PBEsol on HSE06 geometries run on α-quartz silica, Ir on the Si site, charge -3, spin 1, about C1 symmetry, nucleus: O with 1 Si at 1.56 Å and 1 Ir at 2.00 Å, 2.0 Å from the atom with the most spin (remark: the ground state is unsure) finished: isotropic ¹⁷O HFCC = 1.12 MHz, A_dip(¹⁷O) (A∥ = A_iso + 2A_dip) = -5.37 MHz, eQV_zz/h at the ¹⁷O nucleus = -5.04 MHz, spin density integrated over the atom's Voronoi cell = 0.087 electrons